Task: estimate the r2SCAN meta-GGA result for Mg3PdAl4(HPO4)4(PO4)4·8H2O (space group P1, No. 1) (remark: the magnetic order is undecided).
Answer: total magnetic moment per atom 0.0 μB/atom

Q: What does r2SCAN+rVV10 give for ZrTeSe (space group P3m1, No. 156)?
A: The modulus of elasticity in shear is 21 GPa and the Young's modulus is 51 GPa.

Task: estimate the HSE06 hybrid DFT result for Sc4C3 (space group I-43d, No. 220).
Answer: calculated minimum direct energy gap 1.01 eV

Task: estimate the r2SCAN meta-GGA result for BaPd3Cu2 (space group P6/mmm, No. 191).
Answer: D_calc 8.91 g cm⁻³, energy above the lowest-energy combination of other phases -3 meV atom⁻¹, E_coh 4.07 eV atom⁻¹ and D(E_F) 0.31 per eV per atom